cleavage of HCOOH* into COOH* and H* on the (0001) face of ruthenium predosed with 3.1 Me-amd per square nanometre, 1.59 nm² cell, Me-amd: N,N'-dimethylacetamidinate by optB88-vdW//rev-vdW-DF2 (remark: the same calculation in rev-vdW-DF2 missed its lab check on clean surfaces' barriers; it binds differently on the clean surface; the clean surface's cell may differ in width) -> energy of the transition state less that on the clean surface, both relative to the gas 0.43 eV